[PBEsol] Fe2ZnAl [I4/mmm], neutral Fe-on-Al antisite (Fe_Al), pure-element reservoirs, 36-atom supercell: defect formation enthalpy ΔHf = 0.72 eV
[HSE06] Co2Sb3 [R-3c], neutral native Sb interstitial (Sb_i), 30-atom simulation cell, Co-rich chemical potentials (remark: doubtful: it includes the strain energy of another functional's geometry): defect formation enthalpy ΔHf = 2.06 eV
[HSE06+D3(BJ)] Hf2TiSSe5 [P3m1], neutral S vacancy (V_S), pure-element reservoirs, 36-atom supercell (remark: doubtful: it includes the strain energy of another functional's geometry): defect formation enthalpy ΔHf = 5.07 eV
[PET-OMat-S (machine-learned potential)] ordered AlAs0.8Sb0.2 [Cm], neutral Sb vacancy (V_Sb), pure-element reservoirs, 50-atom supercell: defect formation enthalpy ΔHf = 2.60 eV
[r2SCAN] ordered LaCuGe0.5Sn0.5 [P-6m2], neutral La vacancy (V_La), pure-element reservoirs, 24-atom supercell: defect formation enthalpy ΔHf = 4.37 eV
[PET-OMat-S (machine-learned potential)] Mg2Cd4ZnSe7 [R3m], neutral Se vacancy (V_Se) (site 4 of 7), pure-element reservoirs, 42-atom supercell: defect formation enthalpy ΔHf = 2.72 eV
[r2SCAN] Fe2CoSnN [P4/mmm], neutral Fe vacancy (V_Fe), pure-element reservoirs, 30-atom supercell (remark: doubtful): defect formation enthalpy ΔHf = -0.01 eV
[MACE-MPA-0 (machine-learned potential)] Ba4CaSn3O12 [Im-3m], neutral O vacancy (V_O) (next to 2 Sn), pure-element reservoirs, 40-atom supercell: defect formation enthalpy ΔHf = -0.52 eV
[PBEsol] Co2AlGe [P4/mmm], neutral Ge vacancy (V_Ge), pure-element reservoirs, 32-atom supercell: defect formation enthalpy ΔHf = 1.51 eV
[r2SCAN] Y2ZrPd9 [P4/mmm], neutral Pd vacancy (V_Pd) (site 2 of 4), pure-element reservoirs, 24-atom supercell: defect formation enthalpy ΔHf = 1.58 eV
[HSE06] Sc4AuGa3 [P4/mmm], neutral Au-on-Ga antisite (Au_Ga) (site 2 of 2), pure-element reservoirs, 32-atom supercell (remark: doubtful: it includes the strain energy of another functional's geometry): defect formation enthalpy ΔHf = -0.66 eV
[vdW-DF-cx] SrGeV2O8 [P-3], neutral O vacancy (Vac_O) (1-fold site), pure-element reservoirs, 36-atom supercell (remark: doubtful: it includes the strain energy of another functional's geometry): defect formation enthalpy ΔHf = 4.19 eV
[MACE-MPA-0 (machine-learned potential)] TaWS4 [Pmmn], neutral Ta-on-W antisite, 24-atom cell, from the pure elements (remark: doubtful: it includes the strain energy of another functional's geometry): defect formation enthalpy ΔHf = -0.74 eV
[rMS-RPBEl] ordered Sn0.25Si0.25Ge0.5 [Amm2], neutral H interstitial defect (H_i), pure-element reservoirs, 32-atom supercell (remark: doubtful: it includes the strain energy of another functional's geometry): defect formation enthalpy ΔHf = 1.38 eV
[PET-OMat-S (machine-learned potential)] BaHgSnS4 [Ama2], neutral Sn-on-Hg antisite, 28-atom cell, from the pure elements: defect formation enthalpy ΔHf = -0.22 eV
[PET-OMat-S (machine-learned potential)] MoBr3 [Pmmn], neutral Br vacancy (V_Br) (site 3 of 4), 32-atom simulation cell, Br-rich chemical potentials (remark: doubtful: it includes the strain energy of another functional's geometry): defect formation enthalpy ΔHf = 2.72 eV
[r2SCAN] Ti4CoPt3Si4 [Pm], neutral Ti vacancy (V_Ti) (next to 1 Co, 5 Pt, 5 Si and 4 Ti), pure-element reservoirs, 24-atom supercell: defect formation enthalpy ΔHf = 3.31 eV
[PBEsol] ordered InAs0.75Sb0.25 [P1], neutral As-on-Sb antisite (As_Sb), pure-element reservoirs, 32-atom supercell: defect formation enthalpy ΔHf = -0.25 eV
[HSE06+D3(BJ)] HfTi4Te10 [P-3m1], neutral Ti vacancy (site 1 of 2), 45-atom cell, from the pure elements (remark: doubtful: it includes the strain energy of another functional's geometry): defect formation enthalpy ΔHf = 4.77 eV
[HSE06] TiMoPd6 [Pmm2], neutral Mo-on-Ti antisite (Mo_Ti), pure-element reservoirs, 32-atom supercell (remark: doubtful: it includes the strain energy of another functional's geometry): defect formation enthalpy ΔHf = 2.70 eV
[r2SCAN] Ba2SrCr2O8 [R3m], neutral Cr vacancy (V_Cr) (site 2 of 2), pure-element reservoirs, 26-atom supercell: defect formation enthalpy ΔHf = 12.13 eV
[r²SCAN+D3(BJ)] MgSnZn2O4 [Cm], neutral Zn vacancy (site 2 of 2), 32-atom cell, from the pure elements: defect formation enthalpy ΔHf = 0.77 eV
[SevenNet-0 (machine-learned potential)] Nb5Mo4Cu [P4/mmm], neutral Mo vacancy (V_Mo) (8-fold site), pure-element reservoirs, 40-atom supercell: defect formation enthalpy ΔHf = 2.43 eV
[r2SCAN] Ti2IrCo2PtAl2 [P-4m2], neutral Ti-on-Al antisite, 32-atom cell, from the pure elements (remark: doubtful): defect formation enthalpy ΔHf = 0.89 eV
[PBEsol] In2Ga2PSb3 [R-3m], neutral In vacancy, 32-atom cell, from the pure elements (remark: doubtful): defect formation enthalpy ΔHf = 1.15 eV
[r²SCAN+D3(BJ)] 2H-NbTe2 [P63/mmc], neutral Te-on-Nb antisite (Te_Nb), 24-atom simulation cell, Te-rich chemical potentials: defect formation enthalpy ΔHf = 1.38 eV
[PET-OMat-S (machine-learned potential)] Rb2AgCuBr4Cl2 [I4/mmm], neutral Cu-on-Ag antisite, 40-atom cell, from the pure elements: defect formation enthalpy ΔHf = -0.21 eV
[mBEEF] Pb6CdTe7 [I4/mmm], neutral Pb vacancy (site 3 of 3), 28-atom cell, from the pure elements (remark: doubtful: it includes the strain energy of another functional's geometry): defect formation enthalpy ΔHf = 2.15 eV
[r²SCAN+rVV10] SrMg11Ni [C2/m], neutral Mg-on-Ni antisite (Mg_Ni), pure-element reservoirs, 52-atom supercell (remark: doubtful: it includes the strain energy of another functional's geometry): defect formation enthalpy ΔHf = -0.11 eV
[r2SCAN] ordered TiRhNiGa0.5Al0.5 [P-4m2], neutral Al-on-Ga antisite (Al_Ga), pure-element reservoirs, 32-atom supercell: defect formation enthalpy ΔHf = -0.49 eV
[r²SCAN+D3(BJ)-ATM] ordered In0.75Al0.25P0.5As0.5 [C2], neutral Al-on-As antisite (Al_As), pure-element reservoirs, 32-atom supercell (remark: doubtful): defect formation enthalpy ΔHf = 3.06 eV
[r²SCAN+rVV10] RuNi8 [I4/mmm], neutral Ni vacancy (V_Ni) (next to 10 Ni and 2 Ru), 27-atom simulation cell, Ni-rich chemical potentials: defect formation enthalpy ΔHf = 1.69 eV